Calculated properties

Compound; Symmetry; System; Functional; Remark; Result
zinc-blende CSi; -; V_Si-N_C associate, in its lowest form at each charge; DD-r2SCAN; "the spin is unsure; not checked against measurements"; "lowest eigenvalue of the elastic dipole tensor in charge state -1, with the Fermi level at the VBM (positive for lattice expansion) -4.0 eV; elastic dipole tensor, middle principal component, q = -1, EF at VBM, positive if the defect expands the lattice -4.0 eV; highest principal component of the elastic dipole tensor, P_max (charge state -1, Fermi level at the valence band maximum, positive for expansion of the host) 6.8 eV"
theta-Al2O3; -; Ta_i, in the lowest form on its migration path; PBEsol; "a rival form or path lies close; the supercell may bias an open shell's anisotropy; not checked against measurements"; "lowest eigenvalue of the elastic dipole tensor in charge state +2, with the Fermi level at the VBM (positive for lattice expansion) 20.2 eV; elastic dipole tensor, middle principal component, q = +2, EF at VBM, positive if the defect expands the lattice 27.0 eV; highest principal component of the elastic dipole tensor, P_max (charge state +2, Fermi level at the valence band maximum, positive for expansion of the host) 33.0 eV"
monoclinic HfO2; P21/c; Sr_Hf-N_O associate, in its lowest form at each charge; HSE06; "the supercell may bias an open shell's anisotropy; not checked against measurements"; "lowest eigenvalue of the elastic dipole tensor in charge state +2, with the Fermi level at the VBM (positive for lattice expansion) 12.2 eV; elastic dipole tensor, middle principal component, q = +2, EF at VBM, positive if the defect expands the lattice 20.1 eV; highest principal component of the elastic dipole tensor, P_max (charge state +2, Fermi level at the valence band maximum, positive for expansion of the host) 22.4 eV"